Simulation summary

compound & space group & system & functional & remark & result \\
\hline
ordered Ba$_{0.75}$Ca$_{0.25}$O & Amm2, orthorhombic & - & DFT (r2SCAN) & has imaginary modes & phonon ω$_{min}$ (imaginary modes negative) -156 cm⁻¹; upper limit of the phonon spectrum 458 cm⁻¹; highest long-wavelength LO phonon frequency ω$_{LO}$ 458 cm⁻¹ \\
spinel CuInSnS$_4$ & Imma, orthorhombic & temp. 600 K & DFT (r2SCAN) & - & lattice thermal conductivity 1.9 W/(m K); lattice contribution to thermal conductivity in the isotopically pure limit 1.9 W/(m K); κ$_L$ at 100 nm grain size 1.3 W/(m K); phononic thermal diffusivity 0.96 mm²/s; volumetric specific heat at constant volume 1.95 MJ/(m³ K); heat-capacity-weighted mean anharmonic linewidth relative to frequency (%) 6.4 \\
ZnSnO$_2$ & C2/m, monoclinic & conduction-band electrons & r²SCAN + SOC & - & highest power factor normalised by the relaxation time at 300 K 5.9 ×10¹⁰ W/(m K² s); highest power factor normalised by the relaxation time at 600 K 14 ×10¹⁰ W/(m K² s); highest power factor normalised by the relaxation time at 900 K 21 ×10¹⁰ W/(m K² s) \\
Ti & Fmmm, orthorhombic & - & DFT (r2SCAN) & has imaginary modes & phonon ω$_{min}$ (imaginary modes negative) -98 cm⁻¹; upper limit of the phonon spectrum 267 cm⁻¹ \\